First-principles data

## Ge(100)-(2×1), with one OH and one H on each dimer, and every OH on the same side of the row, reaction O-H* + InMe3 → O-InMe2* + CH4 (first ligand exchange), 1.28 nm² cell
r2SCAN+rVV10 results
transition-state interatomic distance of the H–C bond made in the reaction: 1.54 Å
transition-state interatomic distance of the In–O bond made in the reaction: 2.29 Å
d(O–H) at the TS (bond cleaved): 1.12 Å
d(In–C) at the TS (bond cleaved): 2.47 Å
lower bound on the imaginary mode frequency at the first-order saddle point: 674 cm^-1

## hydroxylated α-phase Al2O3(0001) at 15.3 bridging OH per nm², reaction O-H* + InEt3 → O-InEt2* + C2H6 (first ligand exchange), cell area 1.37 nm²
r2SCAN+rVV10 results
TS bond length of the new H-C bond: 1.33 Å
TS bond length of the new In-O bond: 3.03 Å
TS bond length of the scissile O-H bond: 1.35 Å
TS bond length of the scissile In-C bond: 2.48 Å
saddle-point imaginary-mode frequency (lower bound): 1112 cm^-1